Calculated properties

formula; space group; system; experiment; functional; remark; surface energy σ [J/m2]
orthorhombic cesium lead bromide(010); -; 6.8 Å film; -; SevenNet-0+D3(BJ) (machine-learned potential); -; 0.3
ZrTiN₂(11-20); R-3m; 7.8 Å film; -; PET-MAD-S 1.6 (machine-learned potential); -; 2.9
Na₃ClI₂(11-20); P-3m1; 4.4 Å film; -; BLYP; doubtful: it includes the strain energy of another functional's geometry; 0.1
CoNiSi₄(11-20); R-3m; 7.6 Å film; -; GGA-PBEsol; doubtful: it includes the strain energy of another functional's geometry; 1.8
CuPN₂(110); I-42d; 4.6 Å film; -; LDA; -; 2.0
SnSiO₄(010); Cmmm; 9.8 Å film; -; GGA-PBE; -; 1.1
wurtzite magnesium oxide(10-10); P6₃mc; 11.4 Å film; MgO (phase not stated): surface energy 1.2 J/m² (single crystal, 77 K, approximate mean effective surface energy to initiate cleavage, pre-cracked and tested at -196 C, double-cantilever beam cleavage); rigid-ion Morse (force field); -; 1.2
corundum-type Ti2O3; R-3c; (0001) surface, 6.9 Å film; -; GGA-PBEsol; -; 1.8